Calculated properties

DFT (PBE) run on intermetallic CuBi in P63/mmc, Si-on-Bi substitution, 1 in 16 (remark: doubtful: the average over energy may be far from the value at the Fermi level itself, and can even change the other way) finished: D(E) averaged from about 0.4 eV below to about 0.4 eV above EF = 0.387 states/eV per atom
DFT (PBEsol) run on Al4N3P in P-43m finished: compression modulus = 155 GPa
PET-OMat-S (machine-learned potential) run on tantalum tungsten nitride TaWN2 in Imm2 finished: volume = 10.7 Å3/atom
DFT (PBE) run on Li3Mg2, (110) film, about 9 Å thick finished: cell parameter a = 3.029 Å, cell parameter along the b axis = 7.573 Å, average distance from each atom to its closest neighbor = 2.917 Å, thickness between the outermost atoms = 7.955 Å